r2SCAN gives Mo$_{2}$VTiO$_{6}$ in R3 (remark: doubtful) a net magnetic moment of 0.10 μB/atom. HSE06 gives Mo$_{5}$Sc in Cmmm a bulk modulus of 223 GPa. r2SCAN gives SnAl$_{3}$Pd$_{2}$ in Pn$\bar{3}$m a formation energy of -0.55 eV/atom. HSE06 gives ZrTl$_{2}$Br$_{5}$I in I4mm (in the unit cell of Cs$_{2}$ZrBr$_{5}$I) a lowest optical phonon at the zone centre (negative if imaginary) of -25.03 cm⁻¹. PET-OMAD-S (machine-learned potential) gives ordered KLiSe$_{0.75}$S$_{0.25}$ in I4mm a shear modulus (Hill average) of 15.79 GPa, a Young's modulus (Hill average) of 39.21 GPa, a highest zone-centre vibration of the computed cell of 384.6 cm⁻¹, an energy of mixing from KLiSe and KLiS in the P4/nmm structure of 3.246 meV/atom, a Poisson's ratio (Hill average) of 0.241 and a longitudinal speed of sound in a polycrystal of 4.130 km/s. PBEsol gives Cu$_{2}$BeMgF$_{8}$ in P$\bar{1}$ (remark: doubtful) a mean electron effective mass of 6.40 m_e. HSE06 gives Cu$_{2}$YLa in P4/mmm a density of states within about 0.2 eV of the Fermi level of 0.602 states/eV per atom. PBEsol gives FeKO$_{6}$Cl in P312 a bulk modulus of 69 GPa.